Computed values

| crystal | space group | system | method | result |
|---|---|---|---|---|
| PtSc2 | P-62m, No. 189 | H_{i} defect | DFT (r2SCAN) | binding energy of one added H atom 0.43 eV; volume that one added H atom takes up 1.3 Å³; change of the cell's net moment with one H atom added 0.00 μB |
| Ca2PN3 | Cmce | - | DFT (r2SCAN) | calculated band gap 3.09 eV |